Simulation summary

crystal	symmetry	system	theory	result
SrPd2Sn	R-3m	-	DFT-PBEsol	atomic volume 23.4 A^3/atom
ordered HgGeAs0.5P1.5	C2	-	DFT (r2SCAN)	G-modulus 38 GPa; modulus of elasticity in tension 96 GPa
LiTi3C2O2	R-3m	(0001) surface	DFT (r2SCAN)	E_surf 1.00 J m-2
Na3Li2Cu3Ti4O12	P-62m	-	r2SCAN+U	static dielectric constant ε_0 20.5
CrThAsO6	P-31c	(10-12) surface	r2SCAN+U	E_vac − E_VBM 5.31 eV
MgAl2SiAs4	I-42m	temperature: 300	DFT (r2SCAN)	LTC in the direction of easiest heat flow at room temperature from the phonon Boltzmann equation at the r2SCAN level 37.26 W m⁻¹ K⁻¹; direction-averaged phonon thermal conductivity of the isotopically pure crystal at room temperature from the Boltzmann transport equation with r2SCAN 37.14 W m⁻¹ K⁻¹; Γ_4ph/Γ_total of heat-carrying phonons at room temperature (r2SCAN, BTE) 11.0 %; κ-weighted median phonon MFP (r2SCAN, BTE, 300 K) 356.7 nm; lattice thermal conductivity κ_a at room temperature from r2SCAN BTE calculations 36.66 W m⁻¹ K⁻¹; phonon thermal conductivity along b at room temperature from r²SCAN Boltzmann transport calculations 36.66 W m⁻¹ K⁻¹
CaBi2Te4	R-3m	-	DFT (r2SCAN)	ion-clamped dielectric constant 13.91
SrBeI4	I4_1/amd	(100) surface	r2SCAN+rVV10	E_vac − E_VBM 6.50 eV
Cs3BiSe3	P213	-	r2SCAN+rVV10	net magnetization 0.00 μ_B/atom
α-LiGaO2	R-3m	-	r2SCANh	heat of formation -2.20 eV per atom
LiAl2Ti2NbO10	Amm2	-	DFT (r2SCAN)	static dielectric constant ε_0 17.4
Ti6AlC4	Cmcm	-	DFT (r2SCAN)	incompressibility 191 GPa